Calculated properties

Q: What does transition-state theory on ωB97M-V//r2SCAN+rVV10 give for the reaction O-H* + HfCpCl3 → O-Hf(C5H5)Cl2* + HCl (HfCpCl3 = trichloro(cyclopentadienyl)hafnium) at a full inhibitor layer of (dimethylamino)trimethylsilane (bound by SiMe3(NMe2) + H* → SiC3H9* + C2H7N; 2.5 per nm²) on amorphous HfO2 with 6.7 OH/nm² (1.19 nm² slab cell, gas phase at 10 Pa) (remark: not checked against measurements; from a constrained structure, not a true saddle; one patch of a glass that a learned potential made; with estimated vibrations)?
A: The lg(k/s⁻¹) for the reaction starting from the adsorbed state, 250 °C is -1.8.

Task: estimate the transition-state theory on HSE06-D3(BJ)//r2SCAN+rVV10 result for the reaction RuCpEt(CO)2 → RuC9H10O2* (in which the surface's Si-N bond parts; RuCpEt(CO)2 = dicarbonyl(cyclopentadienyl)(ethyl)ruthenium) at a full inhibitor layer of acetylacetone (enol) (bound by Hacac + NH2* → C5H7O2* + NH3; 3.4 per nm²), less one molecule per cell, on amorphous Si3N4, surface groups: 4.3 NH2/nm² + 4.3 NH/nm² (1.16 nm² slab cell, gas phase at 10 Pa) (remark: not checked against measurements; its edge-sharing tetrahedra may be unusually reactive; one patch of a glass that a learned potential made; the slab has a lower form; with estimated vibrations).
Answer: lg(k/s⁻¹) for the reaction starting from the adsorbed state, 250 °C -10.0

Q: What does transition-state theory on optB88-vdW//r2SCAN+rVV10 give for the reaction HfCp(OMe)3 → C8H13HfO3* + H* (by C-H scission; HfCp(OMe)3 = (cyclopentadienyl)trimethoxohafnium) at a full inhibitor layer of butanethiol (bound by BuSH → C4H9* + S* + ½ H2; 2.7 per nm²), less one molecule per cell, on bare W(110) surface (1.48 nm² slab cell, gas phase at 10 Pa) (remark: not checked against measurements; with estimated vibrations)?
A: The lg(k/s⁻¹) for the reaction starting from the adsorbed state, 250 °C is 8.4, the log10 of the back-reaction rate constant in s⁻¹ at 250 °C is 1.3 and the base-10 logarithm of the reactive sticking coefficient, 250 °C is -0.3.

Q: What does transition-state theory on rev-vdW-DF2//r2SCAN+rVV10 give for the reaction SiH2Cl2 → SiH2Cl* + Cl* (opening one of the surface's Si-Ge bonds) on Si0.5Ge0.5(100)-(2×1), with one Cl on each dimer atom (1.22 nm² cell, gas at 10 Pa) (remark: this method missed its lab check on sticking probabilities; a lower path may exist; one random arrangement of the alloy; with estimated vibrations)?
A: The lg(k/s⁻¹) for the reaction starting from the adsorbed state, 250 °C is -9.7.

Q: What does transition-state theory on HSE06-D3(BJ)//r2SCAN+rVV10 give for the reaction O-[C4H12NSi]* + RuCp2 → O-Ru(C5H5)* + [C4H12NSi]C5H5 (RuCp2 = bis(cyclopentadienyl)ruthenium) at a full inhibitor layer of bis(dimethylamino)dimethylsilane (bound by SiMe2(NMe2)2 + H* → SiC4H12N* + C2H7N; 2.1 per nm²), less one molecule per cell, on amorphous SiO2 with 4.1 OH/nm² (1.45 nm² slab cell, gas phase at 10 Pa) (remark: not checked against measurements; a higher saddle may lie on the way; from a constrained structure, not a true saddle; one patch of a glass that a learned potential made; the reference layer relaxed to a lower form; the slab has a lower form; with estimated vibrations)?
A: The lg(k/s⁻¹) for the reaction starting from the adsorbed state, 250 °C is -26.7.

Task: estimate the transition-state theory on optB88-vdW//r2SCAN+rVV10 result for the reaction Ru(cymene)(chd) → Ru(cymene)* + chd* (Ru(cymene)(chd) = (1,3-cyclohexadiene)(p-cymene)ruthenium) at a full inhibitor layer of acetic acid (bound by AcOH → C2H3O2* + ½ H2; 7.6 per nm²), less one molecule per cell, on bare Ru(0001) (1.57 nm² cell, gas at 10 Pa) (remark: not checked against measurements; a surface atom is drawn up, over an unknown barrier; from a constrained structure, not a true saddle; its electronic state is in doubt; with estimated vibrations).
Answer: lg(k/s⁻¹) for the reaction starting from the adsorbed state, 250 °C -53.7

Task: estimate the transition-state theory on rev-vdW-DF2//r2SCAN+rVV10 result for the reaction Ru(tmm)(CO)3 → Ru(tmm)(CO)2* + CO (Ru(tmm)(CO)3 = tricarbonyl(trimethylenemethane)ruthenium) at a full inhibitor layer of bis(dimethylamino)dimethylsilane (bound by SiMe2(NMe2)2 + H* → SiC4H12N* + C2H7N; 1.8 per nm²) on amorphous Al2O3 with 7.2 OH/nm² (1.11 nm² slab cell, gas phase at 10 Pa) (remark: not checked against measurements; from a constrained structure, not a true saddle; one patch of a glass that a learned potential made; the slab has a lower form; with estimated vibrations).
Answer: lg(k/s⁻¹) for the reaction starting from the adsorbed state, 250 °C -11.5

Q: What does transition-state theory on optB88-vdW//r2SCAN+rVV10 give for the reaction MoOF4 → MoF4* + O* on bare TiN(100) (1.16 nm² cell, gas at 10 Pa) (remark: r2SCAN+rVV10 missed its lab check on sticking probabilities; with estimated vibrations)?
A: The lg(k/s⁻¹) for the reaction starting from the adsorbed state, 250 °C is -6.4.

Q: What does transition-state theory on optB88-vdW//r2SCAN+rVV10 give for the reaction [C4H9S]* + Hf(NMe2)4 → NMe2* + [C4H9S]Hf(NMe2)3 (Hf(NMe2)4 = tetrakis(dimethylamido)hafnium) at a full inhibitor layer of butanethiol (bound by BuSH → C4H9S* + ½ H2; 5.9 per nm²) on bare Mo(110) (1.54 nm² cell, gas at 10 Pa) (remark: not checked against measurements; an inhibitor lifts off the surface, over an unknown barrier; from a constrained structure, not a true saddle; with estimated vibrations)?
A: The lg(k/s⁻¹) for the reaction starting from the adsorbed state, 250 °C is -54.0.